Simulation summary

Within RPBE on rescaled rev-vdW-DF2 geometries, a layer of atomic F on the Si-terminated tetragonal WSi2(112) surface (F at a coverage of 9.7 × 10¹⁸ atoms m⁻²) (remark: the same calculation in rev-vdW-DF2 missed its lab check on pure metals; metastable, as a structure with another adatom moved lies lower) is found to have a per-F average adsorption energy relative to gaseous HF minus one-half gaseous H2, negative if exothermic of -1.04 eV.